When Co3 Ga1 Ti2 in P-3m1, trigonal is calculated with r2SCAN meta-GGA, the plasma frequency ω$_{p}$ is 2.52 eV, the root-mean-square Fermi velocity is 3.09 ×10⁵ m/s, the bulk resistivity × electron mean free path is 25.4 ×10⁻¹⁶ Ω m², the minimum plasma energy ħω_p is 2.37 eV, the maximum plasma frequency is 2.79 eV and the ρ$_{0λ}$ along the best axis is 21.5 ×10⁻¹⁶ Ω m². We ran r2SCAN meta-GGA on Ca1 Mg6 Sc1 in P4/mmm, tetragonal and found that its plasma frequency ω$_{p}$ is 4.31 eV, its root-mean-square Fermi velocity is 5.09 ×10⁵ m/s, its bulk resistivity × electron mean free path is 14.6 ×10⁻¹⁶ Ω m², its minimum plasma energy ħω_p is 4.23 eV, its maximum plasma frequency is 4.35 eV and its ρ$_{0λ}$ along the best axis is 14.4 ×10⁻¹⁶ Ω m². When Cu2 Ir1 Zr3 in Cmmm, orthorhombic is calculated with r2SCAN meta-GGA, the plasma frequency ω$_{p}$ is 4.01 eV, the root-mean-square Fermi velocity is 3.59 ×10⁵ m/s, the bulk resistivity × electron mean free path is 12.3 ×10⁻¹⁶ Ω m², the minimum plasma energy ħω_p is 3.02 eV, the maximum plasma frequency is 4.63 eV and the ρ$_{0λ}$ along the best axis is 9.76 ×10⁻¹⁶ Ω m². When ScNiCuSn in F-43m is calculated with r2SCAN meta-GGA, the plasma frequency ω$_{p}$ is 3.87 eV, the root-mean-square Fermi velocity is 4.96 ×10⁵ m/s and the bulk resistivity × electron mean free path is 16.5 ×10⁻¹⁶ Ω m². When La1 Pt2 Sc1 Zn2 in P-3m1, trigonal is calculated with r2SCAN meta-GGA, the plasma frequency ω$_{p}$ is 4.34 eV, the root-mean-square Fermi velocity is 4.03 ×10⁵ m/s, the bulk resistivity × electron mean free path is 11.6 ×10⁻¹⁶ Ω m², the minimum plasma energy ħω_p is 3.96 eV, the maximum plasma frequency is 4.52 eV and the ρ$_{0λ}$ along the best axis is 10.7 ×10⁻¹⁶ Ω m². We ran r2SCAN meta-GGA on Ru1 Sr1 Y3 in Pmma, orthorhombic and found that its plasma frequency ω$_{p}$ is 1.62 eV, its root-mean-square Fermi velocity is 2.05 ×10⁵ m/s, its bulk resistivity × electron mean free path is 41.6 ×10⁻¹⁶ Ω m², its minimum plasma energy ħω_p is 1.50 eV, its maximum plasma frequency is 1.69 eV and its ρ$_{0λ}$ along the best axis is 37.5 ×10⁻¹⁶ Ω m². When Rh2 Ta1 in Pnma, orthorhombic is calculated with r2SCAN meta-GGA, the plasma frequency ω$_{p}$ is 2.68 eV, the root-mean-square Fermi velocity is 3.09 ×10⁵ m/s, the bulk resistivity × electron mean free path is 23.7 ×10⁻¹⁶ Ω m², the minimum plasma energy ħω_p is 2.47 eV, the maximum plasma frequency is 2.96 eV and the ρ$_{0λ}$ along the best axis is 18.6 ×10⁻¹⁶ Ω m². When Ag7FeF12 in R-3 is calculated with r²SCAN+U, the plasma frequency ω$_{p}$ is 0.50 eV, the root-mean-square Fermi velocity is 0.86 ×10⁵ m/s, the bulk resistivity × electron mean free path is 182 ×10⁻¹⁶ Ω m², the minimum plasma energy ħω_p is 0.22 eV, the maximum plasma frequency is 0.60 eV and the ρ$_{0λ}$ along the best axis is 133 ×10⁻¹⁶ Ω m². We ran r2SCAN meta-GGA on Ag1 Ir1 La2 Zn1 in P2$_{1}$/m, monoclinic and found that its plasma frequency ω$_{p}$ is 2.81 eV, its root-mean-square Fermi velocity is 3.60 ×10⁵ m/s, its bulk resistivity × electron mean free path is 24.1 ×10⁻¹⁶ Ω m², its minimum plasma energy ħω_p is 2.20 eV, its maximum plasma frequency is 3.22 eV and its ρ$_{0λ}$ along the best axis is 19.8 ×10⁻¹⁶ Ω m². When Ca1 Cu1 Si3 Y1 in Fmmm, orthorhombic is calculated with r2SCAN meta-GGA, the plasma frequency ω$_{p}$ is 3.20 eV, the root-mean-square Fermi velocity is 4.74 ×10⁵ m/s, the bulk resistivity × electron mean free path is 24.0 ×10⁻¹⁶ Ω m², the minimum plasma energy ħω_p is 2.52 eV, the maximum plasma frequency is 3.81 eV and the ρ$_{0λ}$ along the best axis is 18.0 ×10⁻¹⁶ Ω m². We ran r2SCAN meta-GGA on Ir1 Pd1 Rh2 in R-3m, rhombohedral and found that its plasma frequency ω$_{p}$ is 7.56 eV, its root-mean-square Fermi velocity is 5.10 ×10⁵ m/s, its bulk resistivity × electron mean free path is 4.89 ×10⁻¹⁶ Ω m², its minimum plasma energy ħω_p is 6.64 eV, its maximum plasma frequency is 7.99 eV and its ρ$_{0λ}$ along the best axis is 4.47 ×10⁻¹⁶ Ω m². When Fe1 Mn1 Ni1 Sn1 in F-43m, cubic is calculated with r2SCAN meta-GGA, the plasma frequency ω$_{p}$ is 3.52 eV, the root-mean-square Fermi velocity is 3.90 ×10⁵ m/s, the bulk resistivity × electron mean free path is 16.6 ×10⁻¹⁶ Ω m² and the spin polarization of the current is 66 %. We ran r2SCAN meta-GGA on Pd2 Rh1 S2 in Ibam, orthorhombic and found that its plasma frequency ω$_{p}$ is 3.25 eV, its root-mean-square Fermi velocity is 3.82 ×10⁵ m/s, its bulk resistivity × electron mean free path is 19.4 ×10⁻¹⁶ Ω m², its minimum plasma energy ħω_p is 3.09 eV, its maximum plasma frequency is 3.39 eV and its ρ$_{0λ}$ along the best axis is 16.9 ×10⁻¹⁶ Ω m². When Au3 Cu8 Hf1 in R3m, rhombohedral is calculated with r2SCAN meta-GGA, the plasma frequency ω$_{p}$ is 2.93 eV, the root-mean-square Fermi velocity is 3.73 ×10⁵ m/s, the bulk resistivity × electron mean free path is 23.8 ×10⁻¹⁶ Ω m², the minimum plasma energy ħω_p is 2.80 eV, the maximum plasma frequency is 3.18 eV and the ρ$_{0λ}$ along the best axis is 20.9 ×10⁻¹⁶ Ω m². When Cr2 Na3 S6 Zr1 in C2/m, monoclinic is calculated with r2SCAN meta-GGA, the plasma frequency ω$_{p}$ is 0.94 eV, the root-mean-square Fermi velocity is 1.37 ×10⁵ m/s, the bulk resistivity × electron mean free path is 80.5 ×10⁻¹⁶ Ω m², the minimum plasma energy ħω_p is 0.53 eV, the maximum plasma frequency is 1.12 eV and the ρ$_{0λ}$ along the best axis is 60.4 ×10⁻¹⁶ Ω m². When Au2 In2 Sr1 in I4/mmm, tetragonal is calculated with r2SCAN meta-GGA, the plasma frequency ω$_{p}$ is 5.85 eV, the root-mean-square Fermi velocity is 8.20 ×10⁵ m/s, the bulk resistivity × electron mean free path is 12.4 ×10⁻¹⁶ Ω m², the minimum plasma energy ħω_p is 5.11 eV, the maximum plasma frequency is 6.19 eV and the ρ$_{0λ}$ along the best axis is 10.9 ×10⁻¹⁶ Ω m². When alpha-ThSi2-type lanthanum digermanide in I4$_{1}$/amd, tetragonal is calculated with r2SCAN meta-GGA, the plasma frequency ω$_{p}$ is 4.22 eV, the root-mean-square Fermi velocity is 6.57 ×10⁵ m/s, the bulk resistivity × electron mean free path is 19.0 ×10⁻¹⁶ Ω m², the minimum plasma energy ħω_p is 3.95 eV, the maximum plasma frequency is 4.72 eV and the ρ$_{0λ}$ along the best axis is 16.3 ×10⁻¹⁶ Ω m². We ran r²SCAN+rVV10 on Y5Sn2Bi2 in Cmce and found that its plasma frequency ω$_{p}$ is 1.55 eV, its root-mean-square Fermi velocity is 2.11 ×10⁵ m/s, its bulk resistivity × electron mean free path is 49.0 ×10⁻¹⁶ Ω m², its minimum plasma energy ħω_p is 1.06 eV, its maximum plasma frequency is 1.78 eV and its ρ$_{0λ}$ along the best axis is 38.4 ×10⁻¹⁶ Ω m². When Ca2Pt7Si12 in P-3 is calculated with r2SCAN meta-GGA, the plasma frequency ω$_{p}$ is 3.34 eV, the root-mean-square Fermi velocity is 5.04 ×10⁵ m/s, the bulk resistivity × electron mean free path is 24.8 ×10⁻¹⁶ Ω m², the minimum plasma energy ħω_p is 2.48 eV, the maximum plasma frequency is 4.60 eV and the ρ$_{0λ}$ along the best axis is 13.9 ×10⁻¹⁶ Ω m². When Mn2 Sn1 Ti1 in Fm-3m, cubic is calculated with r2SCAN meta-GGA, the plasma frequency ω$_{p}$ is 4.03 eV, the root-mean-square Fermi velocity is 3.89 ×10⁵ m/s, the bulk resistivity × electron mean free path is 13.7 ×10⁻¹⁶ Ω m² and the spin polarization of the current is 40 %. We ran r2SCAN meta-GGA on ScPd6Zn in P4/mmm and found that its plasma frequency ω$_{p}$ is 4.62 eV, its root-mean-square Fermi velocity is 4.02 ×10⁵ m/s, its bulk resistivity × electron mean free path is 11.2 ×10⁻¹⁶ Ω m², its minimum plasma energy ħω_p is 4.38 eV, its maximum plasma frequency is 4.74 eV and its ρ$_{0λ}$ along the best axis is 10.7 ×10⁻¹⁶ Ω m². When Ca2RuIrSi2 in P-4m2 is calculated with r2SCAN meta-GGA, the plasma frequency ω$_{p}$ is 2.75 eV, the root-mean-square Fermi velocity is 3.56 ×10⁵ m/s, the bulk resistivity × electron mean free path is 24.2 ×10⁻¹⁶ Ω m², the minimum plasma energy ħω_p is 2.01 eV, the maximum plasma frequency is 3.06 eV and the ρ$_{0λ}$ along the best axis is 20.5 ×10⁻¹⁶ Ω m². We ran r2SCAN meta-GGA on As3 Ir4 La2 Sn1 in P-4m2, tetragonal and found that its plasma frequency ω$_{p}$ is 3.55 eV, its root-mean-square Fermi velocity is 3.98 ×10⁵ m/s, its bulk resistivity × electron mean free path is 16.7 ×10⁻¹⁶ Ω m², its minimum plasma energy ħω_p is 3.49 eV, its maximum plasma frequency is 3.58 eV and its ρ$_{0λ}$ along the best axis is 16.4 ×10⁻¹⁶ Ω m². When As2 Cu1 La2 Mn1 O2 in P-4m2, tetragonal is calculated with r2SCAN meta-GGA, the plasma frequency ω$_{p}$ is 2.14 eV, the root-mean-square Fermi velocity is 3.78 ×10⁵ m/s, the bulk resistivity × electron mean free path is 42.5 ×10⁻¹⁶ Ω m², the minimum plasma energy ħω_p is 0.72 eV, the maximum plasma frequency is 2.58 eV and the ρ$_{0λ}$ along the best axis is 29.9 ×10⁻¹⁶ Ω m².